{"compound": "MgSn2As2", "space_group": "R-3m", "method": "r2SCAN+rVV10", "cell volume per atom [Å^3/atom]": 23.7}
{"compound": "In₃AsSe₂S", "space_group": "Pmn2₁", "method": "r2SCAN+rVV10", "calculated E_g^dir [eV]": 0.50}
{"compound": "MoLaO₃", "space_group": "Pnma", "system": "temperature: 300", "method": "Boltzmann equation in r2SCAN+U", "mean relative phonon linewidth at 300 K (r2SCAN+U) [%]": 2.2, "relative contribution of phonon coherences to the lattice thermal conductivity at 300 K (BTE, r2SCAN+U) [%]": 7.13}
{"compound": "CuSm₃GeS₇", "space_group": "P6₃", "method": "r2SCANh", "remark": "without LO-TO splitting", "highest optical phonon frequency at Γ [1/cm]": 438}
{"compound": "InS (indium(II) sulfide)", "space_group": "P6₃/mmc", "measured": "InS (β, orthorhombic, Pnnm): band gap = 2.07 eV (indirect)", "method": "HSE06+D3", "calculated E_g [eV]": 1.70}
{"compound": "Ni₁₆Co₁₃", "space_group": "I-43m", "method": "r2SCAN, at 300 K with vibrations", "phonon-corrected volume V at 300 K from the r2SCAN meta-GGA [Å^3/atom]": 10.93}
{"compound": "GaMnLaO₅", "space_group": "Pbam", "method": "r2SCAN+U", "incompressibility [GPa]": 179}
{"compound": "Mg₃Se₂S", "space_group": "Cc", "method": "Boltzmann equation in the hybrid HSE06", "HSE06 anisotropy ratio (max/min) of the lattice thermal conductivity at 300 K": 1.22, "HSE06 lattice thermal conductivity along the least conductive direction at 300 K [W/(m K)]": 11.03, "mean phonon Γ/ω (HSE06, 300 K) [%]": 0.8, "direction-averaged lattice thermal conductivity κ_lat at 300 K from the HSE06 phonon BTE [W/(m K)]": 12.30}
{"compound": "Co₂Sc₃Ge₃ (010)", "space_group": "Cmcm", "method": "r2SCAN+rVV10", "electron work function [eV]": 3.49}
{"compound": "zinc-blende cobaltous oxide", "space_group": "F-43m", "measured": "CoO (Fm-3m): density = 6.44 g/cm³ (single crystal, 298 K), cohesive energy = 911.8 kJ/mol (298.15 K, atomisation enthalpy at 298 K)", "method": "r2SCAN meta-GGA", "ρ_calc [g cm⁻³]": 5.46, "energy above the convex hull of competing phases [meV per atom]": 75, "cohesion energy [eV/atom]": 4.90}
{"compound": "Be₂MgSe₃", "space_group": "Cc", "system": "temperature: 300, grain: 20, mass of: Mg, mass: 112.4", "method": "Boltzmann equation in r2SCAN, with Mg's mass set to 112.4", "mean LTC at 300 K and 20 nm grain size from BTE calculations with the r2SCAN meta-GGA after changing one element's atomic mass [W/(m K)]": 2.21}
{"compound": "Sr5Ti2N6", "space_group": "C2/c", "system": "(111) surface", "method": "r2SCAN+rVV10", "surface energy γ [J/m^2]": 1.14}
{"compound": "Hf2Ag", "space_group": "I4/mmm", "method": "the bands' velocities (r2SCAN, with PBEsol's spin-orbit correction)", "Drude plasma frequency from r2SCAN, SOC-corrected where applicable [eV]": 3.51}
{"compound": "Ga₂CuTi (101)", "space_group": "P4/mmm", "method": "r2SCAN meta-GGA", "electron work function [eV]": 4.28}
{"compound": "double perovskite TaScSr₂O₆", "space_group": "P2₁/c", "method": "G0W0 with spin-orbit coupling", "calculated E_g [eV]": 5.74}
{"compound": "BiSbTe3", "space_group": "R3m", "measured": "BiSbTe3 (R-3m): thermal conductivity = 1 W/(m K) (lattice part, p-type)", "method": "Boltzmann equation in r2SCAN+rVV10", "remark": "relaxed again to a volume 8% larger than its try's", "ratio of coherence conductivity κ_c to total lattice thermal conductivity κ_L at 300 K (BTE with the r2SCAN functional) [%]": 7.59, "lattice thermal conductivity anisotropy ratio κ_max/κ_min at 300 K (BTE, r2SCAN)": 2.96, "minimum over directions of the lattice thermal conductivity (LTC) at 300 K using r²SCAN with a dispersion correction [W/(m K)]": 0.623, "mode-averaged phonon linewidth normalized by frequency at 300 K in r2SCAN with van der Waals corrections [%]": 2.8, "Tr(κ_L)/3 at 300 K from DFT (r2SCAN) and the Boltzmann transport equation [W/(m K)]": 1.43}
{"compound": "YNi₂B₂C (yttrium nickel borocarbide)", "space_group": "I4/mmm", "system": "start: PBEsol", "method": "G0W0 from PBEsol", "τ_e at 2 eV (G₀W₀, PBEsol starting point) [fs]": 6.9, "hot-electron inelastic scattering length at 2 eV by G0W0 starting from PBEsol [nm]": 4.2, "τ_h at 2 eV (G₀W₀, PBEsol starting point) [fs]": 6.0, "inelastic mean free path λ_h for holes at 2 eV from one-shot GW with a PBEsol starting point [nm]": 1.09, "hot-electron inelastic scattering length at 5 eV by G0W0 starting from PBEsol [nm]": 1.2}
{"compound": "Bi₄SeS₂", "space_group": "R-3m", "method": "Meep, on r2SCAN+D4", "extinction ratio of the wire grid at 248 nm [dB]": 21.6, "transmission of the wire grid at 248 nm [%]": 53}
{"compound": "Hf6C5", "space_group": "C2/m", "method": "r2SCAN meta-GGA", "phonon-limited electrical resistivity at 300 K in the lowest-resistivity direction [μΩ-cm]": 14.78}
{"compound": "GaSm₃O₆", "space_group": "Cmc2₁", "method": "HSE06 hybrid DFT", "remark": "4f levels left out", "calculated E_g [eV]": 5.34}
{"compound": "Pd3Pt2", "space_group": "I4/mmm", "system": "(107) surface", "method": "DFT (PBEsol)", "surface energy γ [J/m^2]": 1.89}
{"compound": "Ca₂Ta₂O₇ (calcium pyrotantalate)", "space_group": "C2/m", "measured": "Ca2Ta2O7 (monoclinic weberite polytype): static permittivity = 22.6 (ceramic, microwave frequency, corrected for porosity)", "method": "r2SCAN meta-GGA", "static dielectric constant κ": 9.3}
{"compound": "Na₆TeO₆ (sodium orthotellurate)", "space_group": "P2₁/c", "method": "r2SCAN meta-GGA", "ρ_calc [g cm⁻³]": 3.57, "energy above the convex hull of competing phases [meV per atom]": 97, "cohesion energy [eV/atom]": 3.54}
{"compound": "Ir₃Hf₂Ca", "space_group": "P4/mmm", "method": "OFR2", "total magnetic moment per atom [μ_B/atom]": 0.00}